Calculated properties

thermal ALD of MoSi2 on Mo/Si-terminated tetragonal MoSi2(110) from MoCl4, then SiH3CH3, doses: 10 Pa for 2 s then 100 Pa for 10 s, with 5 s purges by a mean-field microkinetic model on RPBE//rev-vdW-DF2 (worse than guessing on published processes) (remark: this model missed its lab check; saturation is unsure, as dense layers rebuild the surface; self-limited growth, with solid C favoured; the amount may depend on the film's assumed reach) → net per-cycle Mo growth at 400 °C 4.3 atoms/nm², net per-cycle Si growth at 400 °C 8.7 atoms/nm²